Calculated properties

compound & case & functional & remark & shortest distance from the molecule's F to the surface's Ti [Å] & shortest distance from the molecule's F to the surface's H [Å] & elongation of the molecule's most stretched Mo-F bond on adsorption [%] & net Bader charge of the adsorbed molecule [e] \\
\hline
H/O/TiN(111) with a full O layer on the next-layer N sites and an H:O ratio of 1:3, H sitting on O & MoF6 adsorbed, slab cell with a surface area of 0.93 nm² & r2SCAN+rVV10 & includes a rearrangement of the surface & 2.01 & 1.77 & 16 & -1.41 \\